formula; case; theory; remark; result
organosilicate glass (SiCOH) with two methyl groups to three Si (modelled as Si27C18O45H54); one HF molecule; r²SCAN on r²SCAN+rVV10 geometries; "not checked against measurements; the glass is a bond-switching model; in some cells what the saddle joins is unconfirmed, or a lower path may be missing, or the top is approximate, as no saddle converged, or the gas only turns or shifts at the saddle, or one of the path's saddles is unconfirmed, so the barrier may be too low"; "barrier to permeation (highest point of the easiest path through the glass, relative to the free gas, median over 5 cells) -0.11 eV; barrier to diffusion (highest point of the easiest path through the glass, relative to the lowest site, median over 5 cells) 0.35 eV"
a-SiO₂ with a low mass density; one Cl2 molecule; r²SCAN+rVV10; "not checked against measurements; the glass is a bond-switching model"; "barrier to permeation (highest point of the easiest path through the glass, relative to the free gas, median over 5 cells) -0.10 eV; barrier to permeation with zero-point energy (highest point of the easiest path through the glass, relative to the free gas, median over 5 cells) -0.07 eV; barrier to diffusion (highest point of the easiest path through the glass, relative to the lowest site, median over 5 cells) 0.41 eV; barrier to diffusion with zero-point energy (highest point of the easiest path through the glass, relative to the lowest site, median over 5 cells) 0.42 eV"
glassy phosphosilicate network of composition Si₃₂P₄O₇₄ with 0.125 P atoms per Si; one Xe atom, at the bottleneck of one simulation cell, within a ring of 9 Si, 1 P and 10 O, centered 2.21 Å from the nearest atom of the unperturbed glass, shortest contact Xe···O 2.89 Å; r²SCAN+rVV10; "not checked against measurements; the glass is a bond-switching model"; "barrier to permeation (highest point of the easiest path through the glass, relative to the free gas) 2.31 eV; barrier to diffusion (highest point of the easiest path through the glass, relative to the lowest site) 2.03 eV; zero-point correction to the barrier to permeation 0.02 eV"
glassy Si₄O₅N₂; one HF molecule, at the bottleneck of one simulation cell, within a ring of 6 Si, 1 N and 5 O, centered 2.11 Å from the nearest atom of the unperturbed glass, shortest contact H···O 1.55 Å; PBE0-D3(BJ) on r²SCAN+rVV10 geometries; "not checked against measurements; a learned potential made the glass; for the intact gas, which may also react with the glass"; "barrier to permeation (highest point of the easiest path through the glass, relative to the free gas) 0.61 eV; barrier to diffusion (highest point of the easiest path through the glass, relative to the lowest site) 1.11 eV"
hydrogen-free a-SiOC containing 9 at.% carbon (Si₄₂C₁₀O₆₄ cell); one Ar atom, at one cell's limiting aperture, a ring window of 7 Si and 7 O atoms, centered 2.26 Å from the closest atom of the undeformed glass, nearest contact Ar–O 2.60 Å; rev-vdW-DF2 on r²SCAN+rVV10 geometries; "not checked against measurements; the glass is a bond-switching model"; "barrier to permeation (highest point of the easiest path through the glass, relative to the free gas) 1.11 eV; barrier to diffusion (highest point of the easiest path through the glass, relative to the lowest site) 1.35 eV"
hydrogenated amorphous silicon carbonitride (SiCN:H) with 39% H (modelled as Si36N22C28H54); one CO2 molecule, at one cell's bottleneck, in a ring of 13 Si, 10 C and 3 N atoms, centred 1.98 Å from the nearest atom of the undisturbed glass, closest contact O to H 2.27 Å; r²SCAN on r²SCAN+rVV10 geometries; "not checked against measurements; the glass is a bond-switching model; for the intact gas, which may also react with the glass"; "barrier to permeation (highest point of the easiest path through the glass, relative to the free gas) 0.47 eV; barrier to diffusion (highest point of the easiest path through the glass, relative to the lowest site) 0.66 eV"
organosilicate glass (SiCOH) with one methyl group to three Si (modelled as Si30C10O55H30); one NH3 molecule, at one cell's bottleneck, centred 2.13 Å from the nearest atom of the undisturbed glass, closest contact H to O 1.85 Å; rev-vdW-DF2 on r²SCAN+rVV10 geometries; "not checked against measurements; the glass is a bond-switching model; what the saddle joins is unconfirmed; a lower path may be missing; the top is approximate, as no saddle converged"; "barrier to permeation (highest point of the easiest path through the glass, relative to the free gas) 0.23 eV; barrier to diffusion (highest point of the easiest path through the glass, relative to the lowest site) 0.65 eV"
glassy Si₂N₂O; one H2O molecule, at the limiting aperture of a single model cell, centered 1.94 Å from the closest atom of the undeformed glass, with a nearest contact of 1.62 Å from diffusant H to network O; r²SCAN+rVV10; "not checked against measurements; a learned potential made the glass; for the intact gas, which may also react with the glass; the gas reacts beyond the saddle"; "barrier to permeation (highest point of the easiest path through the glass, relative to the free gas) 2.29 eV; barrier to diffusion (highest point of the easiest path through the glass, relative to the lowest site) 3.02 eV; zero-point correction to the barrier to permeation 0.15 eV"